(110) surface of molybdenum with a 2×1 superstructure of oxygen in threefold hollows at half-monolayer coverage, O atom (bonded to 3 Mo of the surface) of reacted N2O (split into N2 (on Mo) and O (on Mo)), adsorption density 0.89 nm⁻² by r²SCAN on r²SCAN+rVV10 geometries (remark: other products may be lower) -> Bader atomic charge q(O) in the electronic ground state -1.04 e, O Bader charge (core-hole state, incl. hole charge) -0.74 e, Bader electrons gained by the adsorbate upon core-hole creation (overestimates the charge transfer) 0.70
monoclinic (P21/c) ZrO2 with Y on 12.5% of the cation sites and compensating vacancies on 3.12% of the O sites, with the dopants filling adjacent cation planes in turn, normal to the polar phase's a axis, stress-free, Zr28Y4O62 cell by r2SCAN -> mean static dielectric constant at fixed strain 19.5, ⟨ε∞⟩ 4.67, lowest principal clamped static permittivity ε^S 16.4, intermediate principal value of the clamped static dielectric tensor 20.3, highest principal static k value at fixed strain 21.7
ZnInGaO₄ [R3m, No. 160], Rh on the Zn site by r2SCAN (remark: the spin is unsure) -> number of unpaired electrons in the +3 charge state 0.0, number of unpaired electrons in the +2 charge state 1, number of unpaired electrons in the +1 charge state 2, number of unpaired electrons in the 0 charge state 1, m_loc(Rh), q = +2, PAW-sphere projection 0.64 μB, m_loc(Rh), q = +1, PAW-sphere projection 1.42 μB
amorphous SiO₂ with 4.1 OH/nm², reaction Mo(CO)6 → Mo(CO)5* + CO at a full inhibitor layer of butyl(dimethylamino)dimethylsilane (bound by SiMe2(nBu)(NMe2) + H* → SiC6H15* + C2H7N; 2.1 per nm²), less one molecule per cell,, 1.45 nm² supercell, gas pressure 10 Pa by transition-state theory on optB88-vdW//r²SCAN+rVV10 (remark: not checked against measurements; one patch of a glass that a learned potential made; the slab has a lower form; with estimated vibrations) -> log10 of the net turnover frequency in s⁻¹ at 150 °C, neglecting competing reactions -7.6, log10 of the net turnover frequency in s⁻¹ at 250 °C, neglecting competing reactions -6.2, log10 of the net turnover frequency in s⁻¹ at 350 °C, neglecting competing reactions -5.2
gaseous SeF5, name: selenium pentafluoride by CCSD(T)//ωB97X-D3(BJ) (remark: not checked against measurements) -> ionisation energy (vertical) 12.09 eV, adiabatic ionisation potential (AIP) 10.57 eV, vertical electron affinity 4.05 eV, anion VDE 6.07 eV
amorphous Ga-Zn oxide (Ga:Zn = 5:1), Ga atom (neighbours O at 1.89, 1.93, 1.94, 1.99 and 2.06 Å; nearest metal Zn at 2.69 Å; 3.8 Å from the defect) at an O vacancy (charge +1; the missing O was bonded to 3 Ga; nearest metals Ga at 1.6 Å, Ga at 1.7 Å, Ga at 2.6 Å, Ga at 3.3 Å and Ga at 3.4 Å) by LAK on r²SCAN geometries (remark: not checked against measurements; a learned potential made the glass; the structure isn't a minimum in HSE06; the isotropic part lacks core polarization; this form is never the stable one in HSE06) -> ⁶⁹Ga isotropic hyperfine coupling constant -13.9 MHz, ⁶⁹Ga principal hyperfine coupling (smallest in magnitude) -13.5 MHz, ⁶⁹Ga hyperfine coupling Ayy (intermediate-magnitude principal value) -14.0 MHz, ⁶⁹Ga hyperfine principal value (largest in magnitude) -14.3 MHz
C-substituted perovskite SrTiO₃ (1 C on Ti sites per 4 formula units), stress-free, space group P1, pseudocubic axes a ≤ b ≤ c, single domain at 0 K and fixed strain by LDA (remark: the same calculation in r2SCAN+rVV10 missed its lab check; the cell is polar, so this may be a frozen ferroelectric's response; omits the quantum motion that keeps real SrTiO3 non-polar) -> dielectric constant along c between fields of ±1 MV/cm 55.4, field-induced polarisation along c at 1 MV/cm, stiffer sense 4.62 μC cm⁻², volumetric energy density stored at a c-axis bias of 1 MV/cm of the stiffer polarity 2.23 J/cm³, electric polarisation induced by a 1 MV/cm field in the more polarisable sense of the c axis 5.01 μC cm⁻², stored energy density at 1 MV/cm along c (softer field polarity) 2.47 J/cm³
hydroxyl-terminated monoclinic HfO₂(1̄11) with 2.3 terminal and 2.3 bridged OH per nm², band of the C-N stretch of NH bonded to C and Hf (mixed with the bend of CH bonded to two C; one mode per cell) at the reacting site after the step OH* + aniline → NHPh* + H2O, 1.3 nm² surface cell by rev-vdW-DF2 (remark: such values missed their lab check in r2SCAN+rVV10; the product may have lower forms) -> harmonic frequency 1242 cm⁻¹
overlayer of N(CH₃)₂ on Si-terminated C54-phase TiSi₂(111), supercell area of 1.36 nm² by rev-vdW-DF2 (remark: not checked against measurements; the surface itself rearranges; may be far too high, as forms that rebuild the surface were set aside) -> mean energy of formation per adspecies at a surface density of 6.6 nm⁻², relative to CH₄(g), NH₃(g) and H₂(g) 1.78 eV, mean energy of formation per adspecies at a surface density of 7.3 nm⁻², relative to CH₄(g), NH₃(g) and H₂(g) 1.98 eV, mean energy of formation per adspecies at a surface density of 8.1 nm⁻², relative to CH₄(g), NH₃(g) and H₂(g) 2.35 eV, mean energy of formation per adspecies at a surface density of 8.8 nm⁻², relative to CH₄(g), NH₃(g) and H₂(g) 2.90 eV
the gas-phase dissociative electron attachment e⁻ + HfF(NMe2)3 → HfF(NMe2)2 + NMe2⁻ by ωB97M-V//ωB97X-D3(BJ) (remark: not checked against measurements) -> reaction threshold energy from thermochemistry at 0 K 3.65 eV
MgO, P on the O site, global-minimum configuration found for each charge state by HSE06 (remark: the supercell may bias an open shell's anisotropy; not checked against measurements) -> Fermi level above EV at which the stable charge state changes between 0 and -1, for a hydrostatic volume change of -1.5% 3.208 eV, Fermi level above EV at which the stable charge state changes between 0 and -1, for a hydrostatic volume change of +1.5% 3.080 eV, (0/-1) transition level above the valence band maximum under -2% biaxial (001) in-plane strain, for the lowest-energy orientation 3.204 eV, (0/-1) transition level above the valence band maximum under +2% biaxial (001) in-plane strain, for the lowest-energy orientation 2.990 eV, defect level E(0/-1) − Ev in the most stable orientation, uniaxially stressed along [110] to -1% strain 3.174 eV, defect level E(0/-1) − Ev in the most stable orientation, uniaxially stressed along [110] to +1% strain 3.102 eV
bare Cu(111) against SiOCH (modelled by methylated amorphous SiO₂ with 2.8 Si-CH₃ and 1.4 OH per nm²), initial uptake of HfCl4 after the inhibitor (dimethylamino)trimethylsilane (100 Pa; a full layer wherever it stays), gas-phase precursor at a pressure of 10 Pa by transition-state theory on rev-vdW-DF2//r²SCAN+rVV10 (no better than guessing on published processes) (remark: this method missed its lab check on sticking probabilities; first steps on ideal surfaces, not a film's selectivity; one patch of a glass that a learned potential made; the limits are for a further step that takes 1 s or no time; the slab may have a lower form; this approach missed its lab check on selectivity) -> lower bound on the base-10 logarithm of the uptake rate on Cu(111) relative to SiOCH at 150 °C -1.6, lower bound on the base-10 logarithm of the uptake rate on Cu(111) relative to SiOCH at 250 °C -3.6, lower bound on the base-10 logarithm of the uptake rate on Cu(111) relative to SiOCH at 350 °C -5.0, upper bound for the uptake rate on Cu(111) relative to that on SiOCH, as log10, at 150 °C 7.2, upper bound for the uptake rate on Cu(111) relative to that on SiOCH, as log10, at 250 °C 6.5, upper bound for the uptake rate on Cu(111) relative to that on SiOCH, as log10, at 350 °C 6.0
Ba-substituted perovskite SrTiO₃ (1 Ba on Sr sites per 4 formula units), (001) film biaxially strained by +3%, Pm structure, pseudo-cubic cell with a ≤ b by PBEsol (remark: the same calculation in PBEsol on the r2SCAN+rVV10 structure missed its lab check; for one orientation of the dopants) -> optical relative permittivity parallel to a 5.43, ion-clamped dielectric constant along b 5.42, optical-frequency dielectric constant for E ∥ c 5.95
amorphous oxide with a metal composition of In:Ga:Zn = 3:1:1, O atom (bonded to 4 In; 3.51 Å from the defect) at interstitial H (charge -1; as a hydroxyl; nearest metals In at 2.5 Å, Zn at 2.7 Å, In at 2.7 Å, In at 2.8 Å and In at 3.1 Å) by HSE06 on r²SCAN geometries (remark: such values missed their lab check; a learned potential made the glass; it may ionize in a larger cell; metals trap two of the electrons, and in HSE06 such forms are almost never as stable as charge +1; includes a lasting rearrangement of the glass) -> ¹⁷O quadrupole coupling C_Q (eQV_zz/h) -2.94 MHz
*MoO₂(NH)Cl → *MoO₂(HCl)N on β-Mo₂N(001) (Mo/N termination) by r²SCAN+rVV10//rev-vdW-DF2 (remark: the same calculation in rev-vdW-DF2 missed its lab check; the program warned about an electronic state) -> activation barrier relative to the adsorbed reactant 2.50 eV
pseudomorphic Fe on Os(0001), 2 monolayers by r²SCAN+rVV10 -> work function, φ 4.44 eV, minimum first-layer–substrate Os distance 2.61 angstrom, average Bader charge of the first-layer atoms 0.23 e, magnitude of the Hirshfeld spin population N↑ − N↓ per atom in the top layer 3.02 μB, d-band center of the top layer relative to the Fermi level -1.31 eV
hydrogen loss from adsorbed SiHF₃ (SiHF₃* → SiF₃* + H*) on the Ni/Si-terminated NiSi(010) slab with bulk axes b < a < c by RPBE//rev-vdW-DF2 -> TS energy vs. gas-phase reactant 0.19 eV
reaction of Zn(C₂H₅)₂ with CH₃OH to form Zn(C₂H₅)(CH₃O) and C₂H₆ in the gas phase by r²SCAN-D4//ωB97X-D3(BJ) (remark: the same calculation in ωB97M-V missed its lab check on activation energies) -> activation enthalpy at 298 K relative to the separated reactants on the singlet surface 43.8 kJ/mol
elementary step Al(CH₃CH(CH₂)CH₃)2* + TaCl₅* → Al(CH₃CH(CH₂)CH₃)2Cl* + TaCl₄* over Al₃Ta(110) with Al termination by harmonic transition-state theory on rev-vdW-DF2 (remark: this method missed its lab check on barriers; a lower minimum lies just before the saddle) -> log10(kf/s⁻¹) at 200 °C, per site at unit coverages 10.8, log10(kf/s⁻¹) at 300 °C, per site at unit coverages 11.0, log10(kf/s⁻¹) at 400 °C, per site at unit coverages 11.2
gas-phase dissociative electron attachment e⁻ + AsH2(tBu) → AsH2 + tBu⁻ by r²SCAN-D4//ωB97X-D3(BJ) (remark: not checked against measurements) -> reaction threshold energy from thermochemistry at 0 K 2.35 eV
amorphous In-Ga-Zn oxide (In:Ga:Zn = 1:3:2), O atom (bonded to 2 Ga and 1 Zn at 1.87 to 2.20 Å), defect-free, quenched sample 1 by HSE06 on r²SCAN geometries (remark: such values missed their lab check; a learned potential made the glass) -> ¹⁷O quadrupole coupling C_Q (eQV_zz/h) 5.88 MHz
heavily tellurium-doped GaN (P63mc, 2.78% of the nitrogen replaced, 1.2×10²¹ dopant atoms/cm³), neutral dopants in a periodic supercell, undoped r2SCAN lattice parameters, without SOC by r2SCAN (remark: not checked against measurements) -> Fermi energy referenced to the CBM (RBA, dopant-free host, same electron density) 1.338 eV, Fermi-level density of states N(EF) for the same number of electrons in rigid host bands 2e+21 per eV per cm³
elementary step CH₂CHCHO* + O* → CH₂CHCO* + OH* on Ru(0001) by r²SCAN+rVV10//rev-vdW-DF2 (remark: not checked against measurements) -> ΔrE for separately adsorbed species 0.39 eV
gas-phase ion-pair formation e⁻ + Ir(NMe2)2 → Ir(NMe2)⁺ + NMe2⁻ + e⁻ by r²SCAN-D4//ωB97X-D3(BJ) (remark: not checked against measurements; a ground state's spin is unsure) -> reaction threshold energy from thermochemistry at 0 K 10.25 eV